Calculated properties

Crystal; System; Functional; Remark; BE(Cu 2p3/2) relative to the Fermi edge with single-line experimental calibration [eV]; Binding energy offset of the copper 2p3/2 photoemission peak from the substrate's own peak [eV]
clean Cu(111) surface; "surface Cu atom (bonded to 9 Cu, and to Br of the adsorbate; 0.1 Å above the adsorbate-free surface's top heavy atom; one of 6 alike) beside reacted GaBr3 (split into BrGa (on Cu) and 2 × Br (on Cu)), coverage 1.14 per nm²"; PBEsol ΔSCF on r²SCAN+rVV10 geometries; "its lab check passed, but had no case like this; other products may be lower"; 932.60; -0.21